Computed values

DD-PBE0 predicts that H_i in a-In-W-O (In:W = 14:1) (structure 3, 156 atoms per cell) (remark: a learned potential made the glass; the activation energy is too high, to judge by measurements on In-Ga-Zn oxides) has an Em (long-range, from the deepest site), q = +1 of 1.34 eV. HSE06 (relaxed in HSE06) predicts that H_i in a-In-Sn-Zn-O (In:Sn:Zn = 4:1:1) (structure 1, 150 atoms per cell) (remark: a learned potential made the glass; the activation energy is too high, to judge by measurements on In-Ga-Zn oxides) has an Em (long-range, from the deepest site), q = +1 of 1.26 eV. DD-PBE0 predicts that H_i in a-In-W-Zn-O (In:W:Zn = 3:1:2) (structure 3, 155 atoms per cell) (remark: a learned potential made the glass; the activation energy is too high, to judge by measurements on In-Ga-Zn oxides) has an Em (long-range, from the deepest site), q = +1 of 1.35 eV.